Formula	Symmetry	System	Functional	Remark	Result
MoPt5	#189	-	r²SCAN+SOC	doubtful: it includes the strain energy of another functional's geometry	formation energy per atom -0.16 eV atom⁻¹
SrMg2H6	#123	Au(Mg) defect, 1 out of 8	GGA-PBEsol	doubtful: the moment doesn't fit the electron count, so bands are partly filled on this k-mesh	net spin magnetisation per cell 0.778 μB; maximum atom-resolved spin moment 0.170 μB
Ca3PdCu	-	(010) film, about 8 Å thick (on the ordered crystal's own axes)	HSE	-	theoretical band gap 0.00 eV
TiSnSe4	#13	-	r²SCAN+D3(BJ)	-	formation energy per atom -0.82 eV atom⁻¹
Pd3SeSTe4	#8	Bi(Te) defect (site 1 of 4), 1 out of 12	HSEsol	-	DOS within ~0.4 eV of EF 0.340 states/eV per atom
Ti5CN4(110) surface	#139	thickness t = 6.3 Å	r²SCAN	-	DOS within ~0.2 eV of EF 0.345 states/eV per atom
LiRhSe2	#164	neutral Rh(i) defect, simulation box of 36 atoms	MGGAC	doubtful	193 nm extinction coefficient 1.275
Sc8C4N	#166	-	GGA-PBEsol	-	formation energy per atom -0.72 eV atom⁻¹